DFT-r2SCAN predicts that orthorhombic PdAg2O2 (Immm) has a largest principal value of the r2SCAN BTE lattice thermal conductivity tensor at room temperature of 9.39 W/(m K). DFT-r2SCAN predicts that monoclinic Al2Si2O7 (P21/c) has a largest principal value of the r2SCAN BTE lattice thermal conductivity tensor at room temperature of 21.19 W/(m K).